Calculated properties

CoPd₃ (P6₃/mmc) by DFT (r2SCAN) → m(Co) 2.35 μB, m(Pd) 0.32 μB [measured: CoPd3 (phase not stated): ordered moment = 1.92 μB (for Co, neutron diffraction); CoPd3 (phase not stated): ordered moment = 0.45 μB (for Pd, neutron diffraction)]
Ba₃YbInS₆ (R3̄c) by r2SCAN+rVV10 → m(Yb) 0.75 μB, m(S) 0.03 μB
Ce₂PuO₆ (P3̄m1) by DFT (r2SCAN) → m(Ce) 0.04 μB, m(Pu) 3.61 μB
C₄H₁₂CuN₁₀O₂ (P2₁/c) by r2SCAN+rVV10 → m(Cu) 0.66 μB
AgMgCrF6 (P-31c) by r2SCAN+U → m(Cr) 2.42 μB
Rb₃Sr₂NpO₆ (C2/m) by DFT (r2SCAN) → m(Np) 1.86 μB
SrAm2Se4 (I-42d) by r2SCAN+rVV10 → m(Am) 6.08 μB, m(Se) -0.18 μB
Ag₂Ni₂PtO₆ (C2/m) by r2SCAN+U → m(Ag) -0.17 μB, m(Ni) 1.45 μB, m(Pt) -0.14 μB